First-principles data

Task: estimate the r2SCAN+rVV10 result for Sn3TeS8 (R-3m).
Answer: electron effective mass m* 0.44 m_e

Task: estimate the r2SCAN+rVV10 result for Tl3Bi2CrSe6 (C2/m).
Answer: electron effective mass m* 0.42 m_e